GGA-PBEsol predicts that MoAgCl6 in R-3 (-1% uniaxial strain along [1-100]) has a mean atomic volume of 23 Å^3/atom.
HSE predicts that Cu2SnTe3 in Cc (remark: doubtful) has a calculated min. direct gap of 0.298 eV.
HSE12 gives IrCo6Ag5 in Cmmm a calculated bandgap energy of 0.0 eV.
r²SCAN gives Y4Ag4Se3STe4 in Pm (applied [001]–[010] shear of +5.4%) a calculated min. direct gap of 1.879 eV.
DFT-LDA predicts that Sc4FeCo3 in P4/mmm has a DOS spin polarization near EF of -32.37 % and a maximum site-projected spin moment of 0.376 μB.
GGA-PBEsol gives BaY2Se3 in P-3m1 (P-3m1 order) a DOS within ~0.4 eV of EF of 0.387 states/eV per atom.
BEEF-vdW gives PdAgCuS4 in Imma a calculated bandgap energy of 0.0 eV.
rev-vdW-DF2 predicts that Pb3SnS4 in Pmm2 has a mean atomic volume of 26 Å^3/atom.